When the reaction O-H* + O-SbCl2* → (O)2SbCl* + HCl (later ligand exchange; following O-H* + SbCl3 → O-SbCl2* + HCl; the grafted Sb is bonded to one O of the surface) on a-SiO<sub>2</sub> surface, OH coverage 4.1 nm⁻² (1.45 nm² cell) is calculated with RPBE//r²SCAN+rVV10 (remark: not checked against measurements; one patch of a glass that a learned potential made), the E<sub>rxn</sub> to fully separated products is 0.59 eV, the energy change of reaction up to the adsorbed products is 0.47 eV and the energy needed to release the adsorbed product into the gas phase is 0.12 eV.
When an N atom (in C4H12N2Sn; bonded to 2 C and Sn) of the adsorbed product of the step O-H* + O-Sn(NMe2)3* → (O)2Sn(NMe2)2* + HNMe2 (earlier: Sn(NMe2)4 binds at O-H and loses NMe2 as HNMe2) on hydroxylated monoclinic HfO<sub>2</sub> (-111) facet with 2.3 terminal OH and 2.3 μ-OH groups per nm² (coverage 0.76 per nm²) is calculated with r²SCAN ΔSCF on r²SCAN+rVV10 geometries (remark: not checked against measurements; the product may have lower forms), the N 1s core-level shift relative to N bonded to 2 C and Sn in gas-phase Sn(NMe2)4 is 0.18 eV, the N 1s XPS binding energy shift due to initial-state effects, relative to N attached to 2 C and Sn in tetrakis(dimethylamino)tin (TDMASn) vapor is 1.09 eV and the screening part of the nitrogen 1s chemical shift, ref. N bound to 2 C and Sn in gaseous TDMASn is -0.91 eV.